DFT results

Within GGA-PBEsol, TiO2 in the rutile structure with Si occupying 1 of the Ti sites in 8 formula units ((110) film with in-plane lattice parameters fixed to those of RuO2, P1 symmetry, ideal rutile axes ordered a ≤ b) (remark: not checked against measurements; for one orientation of the dopants; the cell is polar, so this may be a frozen ferroelectric's response; undoped rutile TiO2 comes out much too soft; includes local shifts around the defects) is found to have an ionic polarization from formal charges of 13.9 μC/cm².

Within r2SCAN+rVV10, rutile TiO2 with 1 B_Ti and 1 H_i per 8-f.u. cell (lowest in energy of the arrangements tried, relaxed to σ_ij = 0, P1 space group, indexed on the ideal rutile cell with a ≤ b) (remark: not checked against measurements; the cell is polar, so this may be a frozen ferroelectric's response; undoped rutile TiO2 comes out much too soft; includes local shifts around the defects) is found to have an ionic polarization from formal charges of 32.5 μC/cm².

an anatase TiO2 supercell of 8 formula units with 1 Sr and 2 Ta substituting for Ti (most stable arrangement identified, P1 cell fully relaxed at 0 GPa, ideal anatase axis convention with a ≤ b) was studied in r2SCAN+rVV10 (remark: not checked against measurements; the cell is polar, so this may be a frozen ferroelectric's response; includes local shifts around the defects), where its ionic polarization from formal charges equals 10.4 μC/cm².

Within GGA-PBEsol, the anatase polymorph of TiO2 with 1 O-site vacancy and substitution of 2 Ti by Er per 12 formula units (most stable arrangement identified, P1 cell fully relaxed at 0 GPa, ideal anatase axis convention with a ≤ b) (remark: not checked against measurements; the cell is polar, so this may be a frozen ferroelectric's response; includes local shifts around the defects) is found to have an ionic polarization from formal charges of 1.9 μC/cm².